Computed values

Within r2SCAN+rVV10 with HSE06 band edges, the Co interstitial (Co_i) in hexagonal cadmium(II) selenide (remark: a lower state may be missing) is found to have a zero-phonon line (ZPL) for electron capture at q = +2 of 0.98 eV, a Franck–Condon shift for electron capture at charge +2 of 0.27 eV and a PL FWHM (300 K, electron capture, initial charge +2) of 0.28 eV.
Within HSE06, Fe on the Si site (Fe_Si) in 4H-carborundum (at the 2b Wyckoff position with 4 C nearest neighbours, average distance 1.89 Å) (remark: this method missed its lab check on levels) is found to have a zero-phonon line (ZPL) for electron capture at q = 0 of 2.19 eV, a Franck–Condon shift for electron capture at charge 0 of 0.28 eV, a ⟨ħω⟩ (e⁻ capture, initial q = 0) of 88 meV, a lower bound on the electron–phonon coupling strength (Huang–Rhys S) for electron capture at defect charge 0 of 3.2, a classical energy barrier to non-radiative electron capture by the defect in charge state 0 of 3.22 eV and an Eem (radiative e⁻ capture, initial charge 0) of 1.91 eV.
Within DD-RSH-CAM, interstitial W in wurtzite AlN (space group P63mc) (remark: a lower state may be missing; this method missed its lab check on levels) is found to have a ZPL (h⁺ capture at q = +1) of 3.58 eV, a lattice reorganization energy λ (h⁺ capture, initial q = +1) of 0.64 eV, a ⟨ħω⟩ (h⁺ capture, initial q = +1) of 88 meV, a lower bound on the Huang–Rhys factor S for hole capture in charge state +1 of 7.3, a classical nonradiative hole-trapping barrier (defect charge +1 before capture) of 3.36 eV and an emission peak energy for radiative hole capture in charge state +1 of 2.94 eV.
The As interstitial (As_i) in diamond cubic elemental silicon (space group No. 227) was studied in DD-RSH-CAM (remark: a lower state may be missing; this method missed its lab check on levels), where its zero-phonon line (ZPL) for electron capture at q = +1 equals 0.55 eV, its Franck–Condon shift for electron capture at charge +1 equals 0.16 eV, its ⟨ħω⟩ (e⁻ capture, initial q = +1) equals 31 meV, its lower bound on the electron–phonon coupling strength (Huang–Rhys S) for electron capture at defect charge +1 equals 5.2, its classical energy barrier to non-radiative electron capture by the defect in charge state +1 equals 0.24 eV and its Eem (radiative e⁻ capture, initial charge +1) equals 0.39 eV.
The Ru interstitial (Ru_i) in bixbyite yttrium sesquioxide was studied in r2SCAN with HSE06 band edges (remark: a lower state may be missing), where its ZPL (h⁺ capture at q = +1) equals 3.60 eV, its lattice reorganization energy λ (h⁺ capture, initial q = +1) equals 1.42 eV, its ⟨ħω⟩ (h⁺ capture, initial q = +1) equals 51 meV, its lower bound on the Huang–Rhys factor S for hole capture in charge state +1 equals 27.9, its classical nonradiative hole-trapping barrier (defect charge +1 before capture) equals 0.83 eV and its 300 K emission peak width (FWHM) for capture of a VBM hole by the +1 charge state equals 0.73 eV.
Within HSE06, the Ag interstitial (Ag_i) in monoclinic gallium sesquioxide (remark: a lower state may be missing; this method missed its lab check on levels) is found to have a zero-phonon line (ZPL) for electron capture at q = +2 of 3.22 eV, a Franck–Condon shift for electron capture at charge +2 of 0.93 eV, a ⟨ħω⟩ (e⁻ capture, initial q = +2) of 66 meV, a lower bound on the electron–phonon coupling strength (Huang–Rhys S) for electron capture at defect charge +2 of 14.1, a classical energy barrier to non-radiative electron capture by the defect in charge state +2 of 1.40 eV and an Eem (radiative e⁻ capture, initial charge +2) of 2.29 eV.
Within r2SCAN with HSE06 band edges + a polaron self-interaction correction, Li on the In site (Li_In) in rhombohedral IGZO (space group No. 160) is found to have a zero-phonon line (ZPL) for electron capture at q = -1 of 1.74 eV, a Franck–Condon shift for electron capture at charge -1 of 0.98 eV, a ⟨ħω⟩ (e⁻ capture, initial q = -1) of 47 meV, a lower bound on the electron–phonon coupling strength (Huang–Rhys S) for electron capture at defect charge -1 of 20.9, a classical energy barrier to non-radiative electron capture by the defect in charge state -1 of 0.15 eV and a PL FWHM (300 K, electron capture, initial charge -1) of 0.60 eV.
Within HSE06, Mo on the B site (Mo_B) in h-boron nitride (space group No. 194) is found to have a ZPL (h⁺ capture at q = 0) of 2.92 eV, a lattice reorganization energy λ (h⁺ capture, initial q = 0) of 0.90 eV, a ⟨ħω⟩ (h⁺ capture, initial q = 0) of 83 meV, a classical nonradiative hole-trapping barrier (defect charge 0 before capture) of 1.12 eV, an emission peak energy for radiative hole capture in charge state 0 of 2.01 eV and a 300 K emission peak width (FWHM) for capture of a VBM hole by the 0 charge state of 0.67 eV.
W on the Li site (W_Li) in ferroelectric lithium metaniobate (space group No. 161) was studied in DD-RSH-CAM (remark: an unsure finite-size correction), where its ZPL (h⁺ capture at q = +4) equals 4.11 eV, its lattice reorganization energy λ (h⁺ capture, initial q = +4) equals 1.47 eV, its ⟨ħω⟩ (h⁺ capture, initial q = +4) equals 79 meV, its lower bound on the Huang–Rhys factor S for hole capture in charge state +4 equals 18.6, its classical nonradiative hole-trapping barrier (defect charge +4 before capture) equals 1.18 eV and its emission peak energy for radiative hole capture in charge state +4 equals 2.64 eV.
Within DD-RSH-CAM, the N interstitial (N_i) in orthorhombic ordered Hf0.5Zr0.5O2 (space group No. 65) (remark: a lower state may be missing; this method missed its lab check on levels) is found to have a zero-phonon line (ZPL) for electron capture at q = 0 of 3.39 eV, a Franck–Condon shift for electron capture at charge 0 of 2.18 eV, an Eem (radiative e⁻ capture, initial charge 0) of 1.21 eV and a PL FWHM (300 K, electron capture, initial charge 0) of 0.92 eV.
The Ni interstitial (Ni_i) in cubic zinc monoselenide was studied in HSE06 (remark: a lower state may be missing; this method missed its lab check on levels), where its ZPL (h⁺ capture at q = 0) equals 1.88 eV, its lattice reorganization energy λ (h⁺ capture, initial q = 0) equals 0.37 eV, its ⟨ħω⟩ (h⁺ capture, initial q = 0) equals 23 meV, its lower bound on the Huang–Rhys factor S for hole capture in charge state 0 equals 16.3, its classical nonradiative hole-trapping barrier (defect charge 0 before capture) equals 1.55 eV and its emission peak energy for radiative hole capture in charge state 0 equals 1.51 eV.
Within DD-RSH-CAM, Au on C's site in C (space group Fd-3m) is found to have a ZPL (h⁺ capture at q = -1) of 3.69 eV, a lattice reorganization energy λ (h⁺ capture, initial q = -1) of 0.20 eV, a ⟨ħω⟩ (h⁺ capture, initial q = -1) of 94 meV, a classical nonradiative hole-trapping barrier (defect charge -1 before capture) of 15.06 eV, an emission peak energy for radiative hole capture in charge state -1 of 3.49 eV and a 300 K emission peak width (FWHM) for capture of a VBM hole by the -1 charge state of 0.33 eV.